DFT results

isolated slab with 6 metal-atom layers built from bulk ferroelectric Pca21 HfO2 in the (100) orientation, polar axis c, 1×2 cell, bare, doped with 1 Nb for Hf and 1 N for O per 51 Å² cell, dopants in the outermost cation layer by PBEsol on r2SCAN+rVV10 geometries (remark: the same calculation in r2SCAN+rVV10 missed its lab check; the doped film is only metastable; the doped film is only metastable with the dopants in the middle) -> Nb segregation energy relative to the central layer of the film, negative for favorable segregation -0.814 eV per Nb